When gas-phase PH3⁺ formation via e⁻ + AlCl2(PH3) → AlCl2 + PH3⁺ + 2e⁻ is calculated with ωB97M-V//ωB97X-D3(BJ) (remark: not checked against measurements), the thermodynamic threshold energy at 0 K is 10.30 eV.
We ran B2GP-PLYP-D3(BJ)//ωB97X-D3(BJ) on the electron-impact fragmentation of TeCl2 gas into the cation TeCl⁺ and the atomic anion Cl⁻ (remark: not checked against measurements) and found that its thermodynamic threshold energy at 0 K is 7.77 eV.